{"compound": "monoclinic SrCd₂Sn₂", "space_group": "P2₁/m, no. 11", "method": "HSE06", "formation energy [eV atom⁻¹]": -0.36}
{"compound": "orthorhombic Au₄AgIn", "space_group": "Cmmm, no. 65", "method": "PET-MAD-S 1.6 (machine-learned potential)", "formation energy [eV atom⁻¹]": -0.09}
{"compound": "tetragonal Mn₃FeCo₂", "space_group": "P4/mmm, no. 123", "method": "MACE-MPA-0 (machine-learned potential)", "formation energy [eV atom⁻¹]": 0.00}
{"compound": "orthorhombic CaTaNO₂", "space_group": "Imma, no. 74", "method": "r²SCAN", "formation energy [eV atom⁻¹]": -2.61}
{"compound": "Bi3S3Te2", "space_group": "I4/mmm", "method": "r²SCAN+D3(BJ)", "formation energy [eV atom⁻¹]": -0.09}
{"compound": "monoclinic Ni₂GaS₃", "space_group": "Cm, no. 8", "system": "Cm order", "method": "PBEsol", "formation energy [eV atom⁻¹]": -0.54}
{"compound": "tetragonal ZnOsPd₆", "space_group": "P4/mmm, no. 123", "method": "MACE-MPA-0 (machine-learned potential)", "formation energy [eV atom⁻¹]": -0.04}
{"compound": "trigonal MgHg₄Zn₃Te₈", "space_group": "P3m1, no. 156", "method": "PBEsol+D3(BJ)", "remark": "doubtful: it includes the strain energy of another functional's geometry", "formation energy [eV atom⁻¹]": -0.12}
{"compound": "monoclinic MgLi₂SiS₂Se₂", "space_group": "C2, no. 5", "method": "PET-MAD-S 1.6 (machine-learned potential)", "formation energy [eV atom⁻¹]": -1.24}
{"compound": "tetragonal Nb₄CrOsB₄", "space_group": "P4/m, no. 83", "method": "MACE-MPA-0 (machine-learned potential)", "formation energy [eV atom⁻¹]": -0.64}
{"compound": "tetragonal cesium hexafluoroaluminate", "space_group": "I4/m, no. 87", "method": "r²SCAN", "formation energy [eV atom⁻¹]": -3.41}
{"compound": "tetragonal MnCr₃Ga₄", "space_group": "P4/mmm, no. 123", "method": "PBEsol", "formation energy [eV atom⁻¹]": 0.07}